Compound, Space group, Theory, Formation energy from the elements [eV per atom]
Na5CoO2(CO3), "P2, monoclinic", r²SCAN+U, -1.6
La2PtP, "R-3m, rhombohedral", r²SCAN+rVV10, -1.4